Simulation summary

[r²SCAN] amorphous InGaZnO4, Zn atom (bonded to 4 O; 3.04 Å from the defect) at an O vacancy holding two H (charge +2; as one H on metal and a hydroxyl; the missing O was bonded to 3 In; nearest metals In at 2.0 Å, In at 2.1 Å, In at 2.3 Å, Zn at 3.1 Å and In at 3.2 Å) (remark: not checked against measurements; a learned potential made the glass; without the cell's charged background, about 0.2 eV higher per unit of positive charge; with the core hole its sign may differ): initial-state Zn 1s core-level binding energy shift relative to the Zn average in the defect-free film = 0.21 eV, Zn 1s binding energy shift without final-state effects, relative to the same atom in the absence of the defect = 0.13 eV